Computed values

G0W0@ωB97X-D3(BJ)//ωB97X-D3(BJ) gives gaseous IrH(CO) (name: carbonylhydridoiridium) (remark: not checked against measurements) a binding energy of occupied level 1, counted from the highest, with levels of like energy grouped of 8.0 eV, a binding energy of occupied level 2, counted from the highest, with levels of like energy grouped of 8.6 eV, a binding energy of occupied level 3, counted from the highest, with levels of like energy grouped of 9.5 eV, a binding energy of occupied level 4, counted from the highest, with levels of like energy grouped of 10.2 eV, a binding energy of occupied level 5, counted from the highest, with levels of like energy grouped of 12.9 eV and a binding energy of occupied level 6, counted from the highest, with levels of like energy grouped of 15.4 eV. G0W0@ωB97X-D3(BJ)//ωB97X-D3(BJ) predicts that gaseous HfCl(OH)2 (name: chlorodihydroxohafnium) (remark: not checked against measurements) has a binding energy of occupied level 1, counted from the highest, with levels of like energy grouped of 7.0 eV, a binding energy of occupied level 2, counted from the highest, with levels of like energy grouped of 11.5 eV, a binding energy of occupied level 3, counted from the highest, with levels of like energy grouped of 11.6 eV, a binding energy of occupied level 4, counted from the highest, with levels of like energy grouped of 12.2 eV, a binding energy of occupied level 5, counted from the highest, with levels of like energy grouped of 12.4 eV and a binding energy of occupied level 6, counted from the highest, with levels of like energy grouped of 12.6 eV.